Computed values

Crystal & Space group & System & Method & Remark & Result \\
\hline
AuGaSeTe & P4/mmm & - & r2SCAN & - & lowest q = 0 optical phonon frequency ν_opt (minus sign if imaginary) -75.04 1/cm \\
Sn3Ge3N8 & Pm, no. 6 & - & PET-MAD-S 1.6 (machine-learned potential) & - & lowest q = 0 optical phonon frequency ν_opt (minus sign if imaginary) 66.83 1/cm \\
Ir3Nb4P8 & P-4m2, no. 115 & - & PET-OMat-S (machine-learned potential) & - & lowest q = 0 optical phonon frequency ν_opt (minus sign if imaginary) -127.7 1/cm \\
LaKO2 & R-3m, no. 166 & fixed KGdO2 cell & PET-OMat-S (machine-learned potential) & - & lowest q = 0 optical phonon frequency ν_opt (minus sign if imaginary) 103.5 1/cm \\
AlCuPt2 & P4/mmm, no. 123 & - & EAM (force field) & doubtful: it relaxed to a cell whose proportions differ from the given one's by over 8% & lowest q = 0 optical phonon frequency ν_opt (minus sign if imaginary) 103.2 1/cm \\
ZnSn3O4 & P4mm & - & MACE-MPA-0+D3(BJ) (machine-learned potential) & - & lowest q = 0 optical phonon frequency ν_opt (minus sign if imaginary) 19.19 1/cm \\
In2SrAs2 & P6_3/mmc, no. 194 & - & LDA & - & lowest q = 0 optical phonon frequency ν_opt (minus sign if imaginary) 30.10 1/cm \\
wurtzite GaAs & P6_3mc, no. 186 & - & GFN1-xTB (tight binding) & - & lowest q = 0 optical phonon frequency ν_opt (minus sign if imaginary) 47.17 1/cm \\
AlInSb2 & R3m, no. 160 & at p = 1.5 GPa & MACE-MPA-0 (machine-learned potential) & - & lowest q = 0 optical phonon frequency ν_opt (minus sign if imaginary) 38.19 1/cm \\
1T-TaSe2 & P-3m1 & - & r2SCAN+rVV10 & - & lowest q = 0 optical phonon frequency ν_opt (minus sign if imaginary) 149.0 1/cm \\
wurtzite GaP & P63mc & +1% uniaxial strain along [11-20], other dimensions held & PBEsol & - & lowest q = 0 optical phonon frequency ν_opt (minus sign if imaginary) 73.69 1/cm \\
SrCl2 & Pnnm, no. 58 & fixed CaCl2 cell & vdW-DF-C09 & - & lowest q = 0 optical phonon frequency ν_opt (minus sign if imaginary) -48.04 1/cm \\
AlScY2O6 & P4/mmm, no. 123 & - & MACE-MPA-0 (machine-learned potential) & - & lowest q = 0 optical phonon frequency ν_opt (minus sign if imaginary) -221.2 1/cm \\
WC-type NbN & - & (0001)-plane biaxial strain: -0.8% & MACE-MPA-0 (machine-learned potential) & - & lowest q = 0 optical phonon frequency ν_opt (minus sign if imaginary) 529.6 1/cm \\
AlGa4InN6 & Cm, no. 8 & - & GFN1-xTB (tight binding) & - & lowest q = 0 optical phonon frequency ν_opt (minus sign if imaginary) 70.37 1/cm \\
AlInPAs & Pmm2, no. 25 & at p = 1.5 GPa & PBE & - & lowest q = 0 optical phonon frequency ν_opt (minus sign if imaginary) 77.13 1/cm \\
Al2LuLaO6 & I-42m, no. 121 & at p = 3 GPa & SevenNet-0 (machine-learned potential) & - & lowest q = 0 optical phonon frequency ν_opt (minus sign if imaginary) -135.2 1/cm \\
Sn2LaNaO6 & P4/mmm, no. 123 & - & PBEsol & - & lowest q = 0 optical phonon frequency ν_opt (minus sign if imaginary) -72.18 1/cm \\
GaW4Te8 & F-43m, no. 216 & - & PET-MAD-S 1.6 (machine-learned potential) & - & lowest q = 0 optical phonon frequency ν_opt (minus sign if imaginary) 66.96 1/cm \\
SnSi3 & P3m1, no. 156 & - & GFN1-xTB (tight binding) & - & lowest q = 0 optical phonon frequency ν_opt (minus sign if imaginary) 54.75 1/cm \\
L12 Cu3Au & Pm-3m, no. 221 & +2% [001] uniaxial strain & EAM (force field) & - & lowest q = 0 optical phonon frequency ν_opt (minus sign if imaginary) 117.1 1/cm \\
MoAl2 & I4/mmm & - & PBEsol & - & lowest q = 0 optical phonon frequency ν_opt (minus sign if imaginary) 246.5 1/cm \\
SnMnNSb & P3m1, no. 156 & - & MACE-MPA-0 (machine-learned potential) & - & lowest q = 0 optical phonon frequency ν_opt (minus sign if imaginary) 51.23 1/cm \\
Li2ClBr & P3m1, no. 156 & (0001)-plane biaxial strain: -1% & r2SCAN & - & lowest q = 0 optical phonon frequency ν_opt (minus sign if imaginary) 58.07 1/cm; average high-frequency dielectric constant 2.546 \\
Mn6O & P-31m, no. 162 & - & CHGNet 0.3.0 (machine-learned potential) & doubtful: it relaxed to a cell whose proportions differ from the given one's by over 8% & lowest q = 0 optical phonon frequency ν_opt (minus sign if imaginary) 24.09 1/cm \\
hexagonal-diamond Ge & P63/mmc & at 1.5 GPa & GFN1-xTB (tight binding) & - & lowest q = 0 optical phonon frequency ν_opt (minus sign if imaginary) 47.14 1/cm \\
cubic diamond (C) & - & -3% [001] uniaxial strain & LDA & - & lowest q = 0 optical phonon frequency ν_opt (minus sign if imaginary) 1346 1/cm \\
Al2Mg2Ca & Cm, no. 8 & - & PET-OMat-S (machine-learned potential) & - & lowest q = 0 optical phonon frequency ν_opt (minus sign if imaginary) 95.37 1/cm \\
NiTiSi & F-43m, no. 216 & - & PBEsol & - & lowest q = 0 optical phonon frequency ν_opt (minus sign if imaginary) 306.4 1/cm; birefringence (n_e − n_o) 0.000 \\
Hf2Zr3S10 & - & sheet, +2.4% biaxial strain in its plane & r2SCAN & - & lowest q = 0 optical phonon frequency ν_opt (minus sign if imaginary) 30.54 1/cm \\
CdMgSSe & R3m, no. 160 & +2.4% [0001] uniaxial strain & PET-OMat-S (machine-learned potential) & - & lowest q = 0 optical phonon frequency ν_opt (minus sign if imaginary) 49.18 1/cm \\
Zn3Mg2O5 & R3m, no. 160 & - & rigid-ion Morse (force field) & - & lowest q = 0 optical phonon frequency ν_opt (minus sign if imaginary) 54.04 1/cm \\